## Zr4SnSbN2 (P-6m2), 119Sn Mössbauer effect
r2SCAN results
δ(Sn) relative to CaSnO3 or SnO2: 2.03 mm/s
quadrupolar splitting for Sn: 2.28 mm/s
tin electric field gradient (Vzz): -27.5 ×10²¹ V/m²
Sn quadrupolar asymmetry parameter ηQ: 0.00

## SrSnBi2 (P4/mmm), 119Sn Mössbauer effect
r2SCAN+rVV10 results
δ(Sn) relative to CaSnO3 or SnO2: 2.81 mm/s
quadrupolar splitting for Sn: -0.84 mm/s
tin electric field gradient (Vzz): 10.1 ×10²¹ V/m²
Sn quadrupolar asymmetry parameter ηQ: 0.00